{"compound": "BN", "space_group": "P6_3mc", "system": "WZ, [0001] tension, other σij = 0", "method": "r²SCAN", "remark": "not checked against measurements", "engineering strain at the peak of the tensile stress–strain curve [%]": 8.8}
{"compound": "monoclinic HfO2(001) between Ti3AlC(001) electrodes", "system": "O atom (bonded to 2 Hf at 1.92 to 2.12 Å and 1 Mg at 1.95 Å; bonded to the added Mg; 3.4 Å into the monoclinic HfO2(001) from the electrode's outer plane) at Mg on Hf's site (2.9 Å into the monoclinic HfO2(001) from the electrode's outer plane) in a stack", "method": "PBEsol ΔSCF on r2SCAN geometries", "remark": "atoms' shifts narrowly missed their lab check; one small model of the interface; the stack's own moments are left out", "O 1s chemical shift relative to the same atom in the absence of the defect [eV]": -0.41, "initial-state contribution to the O 1s core-level shift relative to the same atom without the defect [eV]": -0.54, "contribution of final-state screening to the oxygen 1s XPS shift compared with the same atom without the defect [eV]": 0.13}
{"compound": "V_O with added S near the a-HfO2/a-InGaZn4O7 interface", "system": "d_int = 0.2 Å (in a-HfO2, from interface #1)", "method": "HISS", "remark": "one site in one model; shallow levels aren't counted; the passivant doesn't stay bonded at the defect; the defect moves or rebonds away from this site; includes a wider rearrangement of the stack; a more oxidized form may be more stable; its depth differs with its charge", "stable charge state q at EF = EV (amorphous InGaZn4O7) [e]": 6}
{"compound": "monoclinic Ga2O3", "system": "P_O center, 3-fold Ga-coordinated O site, mean distance 1.87 Å, total magnetic moment 1 μB for q = +2 and 0 μB for q = +1, metastable configuration for q = +2", "method": "r²SCAN", "remark": "one charge is never the lowest (negative U)", "mass-weighted atomic displacement between the relaxed +2 and +1 charge states [amu^½ Å]": 2.27, "maximum ionic displacement between the +2 and +1 charge states [Å]": 0.15}
{"compound": "amorphous Ga-Zn-O with Ga:Zn = 1:1", "system": "O atom (neighbours Ga at 1.83 Å (which has 4 O), Ga at 1.88 Å (4 O), Zn at 1.97 Å (5 O)), quenched structure 7, no defects", "method": "r²SCAN", "remark": "not checked against measurements; a learned potential made the glass", "initial-state O 1s core-level shift (CLS) from the mean O binding energy in the defect-free film [eV]": 0.19}
{"compound": "amorphous phase of In-Ga-Zn-O with 1:1:2 cation stoichiometry", "system": "Zn atom (bonded to 4 O; 3.68 Å from the defect) at interstitial H (charge +1; as a hydroxyl; nearest metals Ga at 2.5 Å, In at 2.6 Å, In at 2.7 Å, Ga at 2.9 Å and Zn at 3.0 Å)", "method": "r²SCAN", "remark": "such values missed their lab check; a learned potential made the glass", "C_Q(⁶⁷Zn) [MHz]": -28.0, "η (EFG)": 0.76}
{"compound": "solid Mn(C10H27Si3)(C9H21Si2) (C10H27Si3 has SMILES C[Si](C)(C)[C-]([Si](C)(C)C)[Si](C)(C)C, C9H21Si2 has SMILES C[Si](C)(C)C=C[CH-][Si](C)(C)C)", "system": "molecular crystal, space group P-1, 2 formula units per primitive cell", "method": "r2SCAN+rVV10//rev-vdW-DF2", "remark": "the same calculation in rev-vdW-DF2 missed its lab check on differences between like compounds", "electronic sublimation energy (no vibrational corrections) [kJ mol⁻¹]": 138.6, "molar sublimation enthalpy Δ_subH_m(298 K) [kJ mol⁻¹]": 135.6}
{"compound": "Si(111) surface capped with one H per outermost atom and then modified by adding HF at an areal density of 2.6 nm⁻²", "system": "recoil ejection of Si2HF3 from the surface, single trajectory, recoil energy 15.97 eV, whole Si2HF3 group kicked along the outward surface normal, 2 Si–Si bonds to the surface, group's Si atom 2.96 Å below the topmost atom, 1.15 nm² cell, 0 K", "method": "r2SCAN molecular dynamics", "maximum attractive force on the departing Si2HF3 [eV/Å]": 3.41, "Si2HF3 rise at max. force [Å]": 1.41, "ejection angle from the surface normal as the Si2HF3 clears the surface [degrees]": 5, "surface-parallel component of the Si2HF3 translational energy at escape [eV]": 0.05, "rotational and vibrational kinetic energy of Si2HF3 on leaving the surface [eV]": 0.08, "Ek(slab) when the Si2HF3 gets clear of the surface [eV]": 0.36}